{"formula": "KSi2", "sg": "P-3m1", "case": "(0001) surface", "xc": "r2SCAN+rVV10", "surface energy [J/m2]": 0.57}
{"formula": "Ca2MnTiO6", "sg": "P21/c", "xc": "r²SCAN", "volume [Å³/atom]": 10.7}
{"formula": "Na7O2(PO4)", "sg": "Cc", "case": "element: Na, temperature: 600, vacancies: 2", "xc": "PET-OMAD corrected by PBEsol, by classical dynamics", "remark": "an upper limit", "log10 of Na's tracer diffusion coefficient (or its upper limit) at 600 K with 2% of its sites empty, in dynamics under a potential corrected by DFT [cm²/s]": -6.30, "log10 of Na's ionic conductivity (or its upper limit) at 600 K with 2% of its sites empty, in dynamics under a potential corrected by DFT [S/cm]": -0.93}
{"formula": "Ca2MnPtSi2O10", "sg": "P2/c", "xc": "r²SCAN", "net moment [μB/atom]": 0.00}